Simulation summary

compound	symmetry	case	functional	remark	result
Y2InC	R-3m, no. 166	-	HSE06	-	density of states within about 0.2 eV of the Fermi level 0.418 states/eV per atom; mean Fermi velocity 3.982 10⁵ m/s
Hg3SnS2Te2	P3m1, no. 156	at 6 GPa	PET-OMat-S (machine-learned potential)	-	volume 29.1 Å³/atom
BePbGe2P4	I-4	-	r²SCAN	-	density of states within about 0.2 eV of the Fermi level 0.455 states/eV per atom
Ag2PbI4	C2/m, no. 12	-	PBEsol	without LO-TO splitting	highest zone-center phonon frequency 134 cm-1
YGa4AlN6	P3m1, no. 156	-	DD-PBE0	-	calculated band gap 3.18 eV
AgAlO2	P63/mmc	+2.25% shear strain between [11-20] and [0001]	DSH	-	calculated smallest direct gap 4.606 eV
copper germanium telluride	Imm2, no. 44	-2% biaxial strain in the (010) plane	PET-MAD-S 1.6 (machine-learned potential)	without LO-TO splitting	highest zone-center phonon frequency 218 cm-1
SrCaAuAs	F-43m, no. 216	on the lattice of SrCaAuSb	r²SCAN	-	calculated band gap 0.74 eV
W2TiMoS8	P3m1	-	r²SCAN	doubtful: it includes the strain energy of another functional's geometry	formation energy -1.05 eV/atom
Cu2Al3	P-3m1, no. 164	-	rSCAN	-	density of states within about 0.2 eV of the Fermi level 0.212 states/eV per atom
NbZr5C6	P-3m1, no. 164	on the lattice of NbTi5C6	r2SCAN+SOC	-	density of states within about 0.4 eV of the Fermi level 0.191 states/eV per atom
RbAuSe	Cmcm, no. 63	-	PBEsol	-	mean electronic relative permittivity 4.895; long-wavelength refractive index (mean over directions) 2.212
Al2S2IBr	Cm, no. 8	+3.6% shear strain between [010] and [100]	rev-vdW-DF2	-	lowest optical phonon at the zone centre (negative if imaginary) 36.27 cm⁻¹
LaBr2Cl	Cmcm, no. 63	-	SevenNet-l3i5 (machine-learned potential)	doubtful: it relaxed to a cell whose proportions differ from the given one's by over 8%	volume 36.3 Å³/atom
L21 MgNi2Sb	-	-	HSE06	-	density of states within about 0.2 eV of the Fermi level 0.287 states/eV per atom; mean Fermi velocity 8.973 10⁵ m/s
CuPS3	P42/mnm, no. 136	+3.6% uniaxial strain along [001], other dimensions held	r²SCAN	-	energy relative to the unstrained cell 7.665 meV/atom; uniaxial stress, positive in tension 3.212 GPa
selenium disulfide	P1, no. 1	-	HSE06+D3	-	lattice constant a 4.916 Å; lattice constant b 6.380 Å; lattice constant c 6.394 Å; density 2.605 g/cm³; mean distance to the nearest neighbour 2.087 Å
MgHg2Se2Te	Imm2, no. 44	-	PBEsol	without LO-TO splitting	highest zone-center phonon frequency 275 cm-1
PbHg4SeTe4	R3m, no. 160	-	GAM	without LO-TO splitting	highest zone-center phonon frequency 118 cm-1
K2MoF5	P4/mmm, no. 123	-	PBEsol	not the ground state; doubtful: two programs disagree under PBEsol	volume 18.8 Å³/atom
Li2MgHgF6	R3	-	optB86b-vdW	-	mean electron effective mass 0.63 m_e
PbGe9	Cm, no. 8	-	r²SCAN	-	density 5.850 g/cm³; mean distance to the nearest neighbour 2.481 Å; lattice constant a 13.60 Å; lattice constant b 4.095 Å; lattice constant c 10.06 Å; β of the conventional cell 119.3 °
Y3ScC2Se2	P3m1	-	PBEsol	-	lowest optical phonon at the zone centre (negative if imaginary) 74.99 cm⁻¹
Zr4P2Se3S	Pm, no. 6	-0.75% uniaxial strain along [100]	r2SCAN+D3(BJ)	-	volume 21.8 Å³/atom
SnPtS2Se2	C2/m, no. 12	-0.8% uniaxial strain along [001]	MGGAC	-	calculated smallest direct gap 1.614 eV
Sc4MoAl3	I4/mmm, no. 139	-	r²SCAN	-	formation energy -0.40 eV/atom
Cs2AgIrCl6	P-3m1, no. 164	-	r²SCAN	without LO-TO splitting	highest zone-center phonon frequency 305 cm-1
Sr3BaS4	P4/mmm	-	ωB97X	-	calculated smallest direct gap 7.937 eV
NaLi2V3O6	Cm, no. 8	-	r²SCAN	-	hole mass (harmonic mean over directions) 1.013 m_e
VFe4AlSi2	R-3m, no. 166	-1.5% biaxial strain in the (10-10) plane	PBEsol	-	volume 10.4 Å³/atom
Be3HgTe4	P-43m	-1.5% biaxial strain in the (110) plane	LDA	-	lowest optical phonon at the zone centre (negative if imaginary) 51.38 cm⁻¹
In4AsPBi2	I-4, no. 82	-	PBEsol	-	lowest optical phonon at the zone centre (negative if imaginary) 30.09 cm⁻¹